Computed values

With DFT (r2SCAN), we obtain for tetragonal SrZnPF [P4/nmm] a mean phonon frequency (Sr) of 130 cm-1, a mean phonon frequency (Zn) of 134 cm-1, a mean phonon frequency (P) of 247 cm-1 and a mean phonon frequency (F) of 262 cm-1.

Calculations on TlCrMo2O8 [Pnma] with r2SCAN+U yield a mean phonon frequency (Tl) of 43 cm-1, a mean phonon frequency (Cr) of 306 cm-1, a mean phonon frequency (Mo) of 298 cm-1 and a mean phonon frequency (O) of 436 cm-1.

With DFT (r2SCAN), we obtain for BaPdPtO6 [P312] a mean phonon frequency (Ba) of 86 cm-1, a mean phonon frequency (Pd) of 257 cm-1, a mean phonon frequency (Pt) of 193 cm-1 and a mean phonon frequency (O) of 436 cm-1.

Calculations on tetragonal Bi2OS2 [P4/nmm] with r2SCAN+rVV10 yield a mean phonon frequency (Bi) of 86 cm-1, a mean phonon frequency (O) of 358 cm-1 and a mean phonon frequency (S) of 188 cm-1.

Calculations on monoclinic Co2Si(P2O7)2 [C2/c] with r2SCAN+U yield a mean phonon frequency (Co) of 193 cm-1, a mean phonon frequency (Si) of 615 cm-1, a mean phonon frequency (P) of 647 cm-1 and a mean phonon frequency (O) of 537 cm-1.

Calculations on tetragonal Ba2ErCu3O6 [P4/mmm] with DFT (r2SCAN) yield a mean phonon frequency (Ba) of 102 cm-1, a mean phonon frequency (Er) of 121 cm-1, a mean phonon frequency (Cu) of 206 cm-1 and a mean phonon frequency (O) of 369 cm-1.

Calculations on CaPO3F·2H2O [P-1] with r2SCAN+rVV10 yield a mean phonon frequency (Ca) of 224 cm-1, a mean phonon frequency (H) of 1686 cm-1, a mean phonon frequency (P) of 641 cm-1, a mean phonon frequency (O) of 455 cm-1 and a mean phonon frequency (F) of 338 cm-1.

With r2SCAN+rVV10, we obtain for tetragonal CsCd4As3 [P4/mmm] a mean phonon frequency (Cs) of 51 cm-1, a mean phonon frequency (Cd) of 90 cm-1 and a mean phonon frequency (As) of 135 cm-1.